Calculated properties

Calculations on substitutional germanium on the lanthanum site in hexagonal lanthana (space group No. 164) (charge 0, spin 1/2, about C3v symmetry, nucleus: La with 7 O at 2.35 to 2.67 Å, 3.48 Å from the atom with the most spin, mean of 3 alike) with HSE06 (remark: this charge is never the stable one; the isotropic part lacks core polarization) yield an isotropic ¹³⁹La hyperfine coupling a of 15.6 MHz and an axial ¹³⁹La hyperfine coupling b (A∥ = a + 2b) of 0.67 MHz.